Computed values

With optB88-vdW, we obtain for a V$_{\mathrm{Ba}}^{×}$ center in Ba2 Nb1 O6 Ti1 (P4/mmm, no. 123) (30-atom cell, from the pure elements) (remark: doubtful: it includes the strain energy of another functional's geometry) an E$_{form}$ of 4.78 eV.
Calculations on a Ni$_{\mathrm{i}}^{×}$ center in Ni1 Pt3 Si4 (Pm, no. 6) (32-atom cell, from the pure elements) with DFT (PBE) (remark: doubtful: it includes the strain energy of another functional's geometry) yield an E$_{form}$ of 0.69 eV.
Calculations on a V$_{\mathrm{N}}^{×}$ center in N2 Sc1 Ti1 (R$\bar{3}$m, no. 166) (28-atom cell, from the pure elements) with DFT (PBE) (remark: doubtful: it includes the strain energy of another functional's geometry) yield an E$_{form}$ of 3.21 eV.
With PET-OMat-S (machine-learned potential), we obtain for a neutral Te-on-Mn antisite (next to 6 Te) in Mn3SeTe2 (P-3m1) (24-atom cell, from the pure elements) an E$_{form}$ of 1.03 eV.
With DFT (r2SCAN), we obtain for a H$_{\mathrm{i}}^{×}$ center in diniobium carbide (Nb$_{2}$C) (P$\bar{3}$m1, no. 164) (under -1% of biaxial strain in the (0001) plane, 27-atom cell, Nb-rich) an E$_{form}$ of -0.57 eV.
Calculations on a neutral Ge vacancy (next to 3 Te) in SnGe4STe4 (Cm) (30-atom cell, from the pure elements) with rev-vdW-DF2 (remark: doubtful: it includes the strain energy of another functional's geometry) yield an E$_{form}$ of 0.68 eV.
Calculations on a V$_{\mathrm{Se}}^{×}$ center in Janus SnSSe (under +0.8% of biaxial strain in the (0001) plane, 27-atom cell, from the pure elements) with PBE+D3(BJ) yield an E$_{form}$ of 1.74 eV.
With PET-OMAD-S (machine-learned potential), we obtain for a S$_{\mathrm{Se}}^{×}$ center in Cd4 S1 Se1 Te2 (R3m, no. 160) (32-atom cell, from the pure elements) an E$_{form}$ of -0.04 eV.
Calculations on a v$_{\mathrm{Al}}^{×}$ center in vanadium aluminum carbide MAX phase (P6$_{3}$/mmc, no. 194) (32-atom cell, from the pure elements) with DFT (PBEsol) yield an E$_{form}$ of 3.14 eV.
Calculations on a V$_{\mathrm{Ge}}^{×}$ center (5-fold site) in a sheet of Ge2 S1 Se1 (36-atom cell, from the pure elements) with DFT (PBEsol) yield an E$_{form}$ of 0.97 eV.
Calculations on a neutral Pt vacancy in A15 Nb3Pt (Pm-3n) (32-atom cell, Nb-rich) with DFT (PBEsol) yield an E$_{form}$ of 3.18 eV.
With DFT (PBE), we obtain for a neutral N vacancy in HfZrN2 (I41/amd) (32-atom cell, from the pure elements) an E$_{form}$ of 3.12 eV.
Calculations on a B$_{\mathrm{i}}^{×}$ center in pyrite-type silicon diphosphide (Pa$\bar{3}$, no. 205) (24-atom cell, P-rich) with PET-OMAD-S (machine-learned potential) yield an E$_{form}$ of 1.22 eV.
Calculations on a S$_{\mathrm{Se}}^{×}$ center in a sheet of Ga2 S1 Se1 (48-atom cell, from the pure elements) with MACE-MPA-0 (machine-learned potential) yield an E$_{form}$ of -0.12 eV.
With PBEsol+D3(BJ), we obtain for a neutral N vacancy (site 6 of 8) in Ge3Si3N8 (Pm) (28-atom cell, from the pure elements) (remark: doubtful: it includes the strain energy of another functional's geometry) an E$_{form}$ of 3.28 eV.
With PW91, we obtain for a neutral Ga vacancy (next to 3 As and 1 Sb) in Ga2AsSb (Pmm2) (24-atom cell, from the pure elements) (remark: doubtful: it includes the strain energy of another functional's geometry) an E$_{form}$ of 2.36 eV.
Calculations on a Si$_{\mathrm{Sn}}^{×}$ center in Pb1 Si6 Sn1 (R3m, no. 160) (32-atom cell, from the pure elements) with DFT-LDA (remark: doubtful: it includes the strain energy of another functional's geometry) yield an E$_{form}$ of 0.05 eV.
Calculations on a neutral N vacancy (site 1 of 3) in HfZr3CN3 (R3m) (32-atom cell, from the pure elements) with DFT (PBEsol) yield an E$_{form}$ of 3.24 eV.
With DFT (PBEsol), we obtain for a V$_{\mathrm{H}}^{×}$ center in H6 Mg1 Sr2 (P$\bar{3}$m1, no. 164) (27-atom cell, from the pure elements) an E$_{form}$ of 1.25 eV.
Calculations on a neutral O vacancy in PbSb2O6-type SrSb2O6 (P-31m) (27-atom cell, from the pure elements) with RPBE (remark: doubtful: it includes the strain energy of another functional's geometry) yield an E$_{form}$ of 2.94 eV.
With r²SCAN+rVV10, we obtain for a K$_{\mathrm{i}}^{×}$ center in Au4 K1 Sn2 (I4/mcm, no. 140) (28-atom cell, from the pure elements) (remark: doubtful: it includes the strain energy of another functional's geometry) an E$_{form}$ of 0.05 eV.
With SevenNet-l3i5 (machine-learned potential), we obtain for a V$_{\mathrm{Ti}}^{×}$ center in cubic perovskite strontium titanate (40-atom cell, from the pure elements) an E$_{form}$ of 14.47 eV.
Calculations on a V$_{\mathrm{Zr}}^{×}$ center (4-fold site) in Hf1 O8 Ti1 Zr2 (I$\bar{4}$, no. 82) (24-atom cell, from the pure elements) with BLYP (remark: doubtful: it includes the strain energy of another functional's geometry) yield an E$_{form}$ of 16.29 eV.
Calculations on a V$_{\mathrm{O}}^{×}$ center (next to 2 Ru) in K2 Mo1 O6 Ru1 (P4/mmm, no. 123) (30-atom cell, from the pure elements) with DFT (PBE) yield an E$_{form}$ of 2.88 eV.